DFT results

Task: estimate the ωB97M-V/SMD//B3LYP-D4 result for the aqueous cleavage of the Si-O bond of Si(OCH3)2(CH=CH2)-OCH3 by OH⁻ (3 further explicit waters, etchant at 1 mol/L, associative path) (remark: this method missed its lab check).
Answer: relative electronic energy of the pre-reactive complex (separated reactants set to zero) -35.0 kJ/mol, ΔE_elec of TS1 (Si-O formation) vs. separated reactants 0.0 kJ/mol, electronic energy of the intermediate (IM, adduct) relative to the separated-reactant asymptote -61.3 kJ/mol, electronic energy of TS2 (Si-O bond cleavage and H transfer) relative to the separated reactants -28.5 kJ/mol and electronic energy ΔE of the product complex referenced to the free reactants -87.6 kJ/mol

Q: What does ωB97M-V/SMD//B3LYP-D4 give for the aqueous cleavage of the Si-Si bond of Si(BH3⁻)(SiH3)(OH)-SiH3 (a cluster model of silicon with boron) by OH⁻ (plus 3 explicit H2O, etchant conc. 1 M, proceeding associatively) (remark: this method missed its lab check; continuum solvation is poor at so high a charge)?
A: The relative electronic energy of the pre-reactive complex (separated reactants set to zero) is -51.6 kJ/mol, the ΔE_elec of TS1 (Si-O formation) vs. separated reactants is 1.5 kJ/mol, the first-intermediate (adduct) electronic energy relative to the free reactants is -11.1 kJ/mol, the E_el(TS2, Si–Si breaking) − E_el(separated reactants) is -8.7 kJ/mol, the electronic energy of IM2 (bond cleaved, new group attached to the centre) with respect to the isolated reactants is -53.5 kJ/mol and the electronic energy change from the separated reactants to transition state 3 (hydrogen transfer) is -26.4 kJ/mol.

Q: What does ωB97M-V/SMD//B3LYP-D4 give for the SiH2(OH)-Si(GeH3)3/H2O etch reaction (SiGe cluster model, Si-Si bond breaking, aqueous) (extra explicit H2O: 3, medium: pure water, mechanism: direct with no adduct) (remark: this method missed its lab check)?
A: The relative electronic energy of the pre-reactive complex (separated reactants set to zero) is -39.0 kJ/mol, the electronic energy of the first transition state relative to the separated reactants (Si-O forms, Si-Si breaks and 2 H transfers) is 32.1 kJ/mol, the electronic energy of the reaction intermediate (bond broken, new group bound to the centre) relative to the isolated reactants is 4.3 kJ/mol, the electronic energy of TS2 (H transfer) relative to the separated reactants is 11.3 kJ/mol and the electronic energy ΔE of the product complex referenced to the free reactants is -120.6 kJ/mol.

Task: estimate the ωB97M-V/SMD//B3LYP-D4 result for the aqueous cleavage of the Si-N bond of Si(NH2)F2-NH2 (a cluster model of silicon nitride) by HF (3 further explicit waters, etchant at 1 mol/L, associative path) (remark: this method missed its lab check).
Answer: relative electronic energy of the pre-reactive complex (separated reactants set to zero) -26.6 kJ/mol, electronic energy change from the isolated reactants to the first TS (silicon–oxygen bond formation and hydrogen transfer) -15.2 kJ/mol, first-intermediate (adduct) electronic energy relative to the free reactants -56.3 kJ/mol, electronic energy of TS2 (2 H transfers) relative to the separated reactants -44.6 kJ/mol, electronic energy of the second intermediate (adduct) relative to the isolated reactants -88.6 kJ/mol and electronic energy of TS3 (2 H transfers) relative to the separated reactants -73.4 kJ/mol